Formula, Case, Method, Remark, Nuclear quadrupole interaction constant C_Q(¹¹⁵In) [MHz]
amorphous phase of In-Ga-Zn-O with 10:1:1 cation stoichiometry, "In atom (bonded to 5 O; to 6 O without the defect; 2.59 Å from the defect) at interstitial H (charge +1; as a hydroxyl; nearest metals In at 2.6 Å, In at 2.6 Å, In at 3.0 Å, In at 3.1 Å and In at 3.2 Å)", HSE06 on r²SCAN geometries, "such values missed their lab check, which had only other elements; a learned potential made the glass; includes a lasting rearrangement of the glass", -272